Calculated properties

DFT (r2SCAN) run on InGaZnO4 quenched into the amorphous state at 270 K ps⁻¹, O atom (bonded to 1 In, 1 Ga and 1 Zn at 1.86 to 2.09 Å), defect-free, melt-quenched sample 2 (remark: such values missed their lab check; a learned potential made the glass) finished: C_Q(¹⁷O) = 5.11 MHz, quadrupolar asymmetry = 0.34